amorphous oxide of In and Ga in the atomic ratio 1:2, Ga atom (neighbours O at 1.86, 1.93, 2.05 and 2.11 Å; H at 1.56 Å; nearest metal Ga at 3.02 Å; 1.56 Å from the defect) at an O vacancy holding one H (charge -1; as H on metal; the missing O was bonded to 1 In and 2 Ga; nearest metals Ga at 1.6 Å, In at 1.7 Å, Ga at 2.1 Å, Ga at 3.2 Å and Ga at 3.8 Å) | LAK on r2SCAN geometries (remark: such values missed their lab check; a learned potential made the glass; metals trap two of the electrons, and in HSE06 such forms are almost never as stable as charge +1) | gallium-71 quadrupolar coupling C_Q: -33.3 MHz | EFG tensor asymmetry: 0.14